First-principles data

DFT (r2SCAN) gives an In atom (bonded to 5 O; 3.33 Å from the defect) at interstitial H (charge +1; as a hydroxyl; nearest metals Ga at 2.4 Å, In at 2.6 Å, Zn at 2.9 Å, In at 3.1 Å and In at 3.2 Å) in amorphous 5:1:6 indium-gallium-zinc oxide (remark: not checked against measurements; a learned potential made the glass; without the cell's charged background, about 0.2 eV higher per unit of positive charge; with the core hole its sign may differ) an initial-state contribution to the In 1s binding energy shift from the average over In atoms in the defect-free film of 0.10 eV and an initial-state ΔBE(In 1s) vs. the same atom without the defect of 0.11 eV.
DFT (r2SCAN) predicts that an In atom (bonded to 5 O; to 6 O without the defect; 3.67 Å from the defect) at an O vacancy holding one H (charge -1; as H on metal; the missing O was bonded to 2 In and 2 Ga; nearest metals In at 1.9 Å, Ga at 2.1 Å, In at 2.2 Å, Ga at 2.3 Å and Ga at 3.4 Å) in amorphous In-Ga oxide (In:Ga = 2:1) (remark: not checked against measurements; a learned potential made the glass; it may ionize in a larger cell; metals trap two of the electrons, and in HSE06 such forms are almost never as stable as charge +1; includes a lasting rearrangement of the glass; without the cell's charged background, about 0.2 eV higher per unit of positive charge; with the core hole its sign may differ) has an initial-state contribution to the In 1s binding energy shift from the average over In atoms in the defect-free film of 0.44 eV and an initial-state ΔBE(In 1s) vs. the same atom without the defect of -0.11 eV.